{"formula": "SnPtS2Se2", "sg": "C2/m", "case": "sheet, 1 layer", "xc": "LDA", "m_e* [m_0]": 0.50}
{"formula": "SrPbHfTiO6", "sg": "Pmmm", "xc": "PBEsol", "m_e* [m_0]": 0.70}
{"formula": "Na5Ag3Se4", "sg": "P-43m", "xc": "LDA", "m_e* [m_0]": 0.07}
{"formula": "Tl6Al4Ga2S3Se9", "sg": "Cm", "xc": "PBE+D3(BJ)", "m_e* [m_0]": 0.09}
{"formula": "LuInAl2O6", "sg": "R3", "xc": "PBE", "m_e* [m_0]": 0.37}
{"formula": "RbBaI3", "sg": "Pnma", "xc": "PBEsol", "m_e* [m_0]": 0.99}
{"formula": "CaSbAsO6", "sg": "P312", "xc": "r2SCAN", "m_e* [m_0]": 0.43}
{"formula": "WMo2S3Se3", "sg": "Cm", "xc": "PBE+D3(BJ)", "remark": "doubtful", "m_e* [m_0]": 0.56}
{"formula": "Lu2InSbO6", "sg": "R3", "xc": "PBEsol", "m_e* [m_0]": 1.49}
{"formula": "SnO", "sg": "Pmn21", "case": "sheet, 4 layers", "xc": "PBE+D3(BJ)", "m_e* [m_0]": 0.31}
{"formula": "Na2TaVO6", "sg": "R3", "xc": "PBE+U", "m_e* [m_0]": 2.24}
{"formula": "AgCu3O2", "sg": "R-3m", "xc": "PBE", "m_e* [m_0]": 1.32}
{"formula": "xenotime-type lutetium orthoarsenate", "xc": "PBEsol", "m_e* [m_0]": 0.41}
{"formula": "Cd3ZnTe2Se2", "sg": "Amm2", "xc": "GLLB-SC", "m_e* [m_0]": 0.09}
{"formula": "SiCO4", "sg": "C2221", "xc": "PBE+D3", "m_e* [m_0]": 0.56}
{"formula": "InGaAlAs3", "sg": "Imm2", "xc": "TPSS", "m_e* [m_0]": 0.04}
{"formula": "ScIn2AlN4", "sg": "P2/m", "xc": "PBEsol", "m_e* [m_0]": 0.16}
{"formula": "AgHgAsS3", "sg": "Cc", "xc": "r2SCAN", "m_e* [m_0]": 0.65}
{"formula": "KLiBi2O6", "sg": "R32", "xc": "PBEsol", "remark": "doubtful: the gap is so narrow that the bands may be inverted", "m_e* [m_0]": 1.06}
{"formula": "Rb2Au2I3Cl3", "sg": "P1", "xc": "r2SCAN", "m_e* [m_0]": 0.15}
{"formula": "MoSeTe", "sg": "P6_3mc", "xc": "LDA", "m_e* [m_0]": 0.55}
{"formula": "CsZnBAsPO8", "sg": "P1", "xc": "PBE", "m_e* [m_0]": 0.65}
{"formula": "ordered In0.75Ga0.25Te", "sg": "Cmcm", "xc": "r2SCAN", "remark": "doubtful: the gap is so narrow that the bands may be inverted", "m_e* [m_0]": 0.17}
{"formula": "cesium lead iodide dibromide", "sg": "P4/mmm", "xc": "GLLB-SC", "m_e* [m_0]": 0.21}